orthorhombic Sr₇Cu₆Ti₆O₁₇S₆ in Immm; r2SCAN+U; net magnetization: 0.0 μB/atom
triclinic Y₈BiMn₇O₂₄ in P1̄; r2SCAN+U; crystal density: 5.92 g/cm³; energy relative to competing phases: 60 meV per atom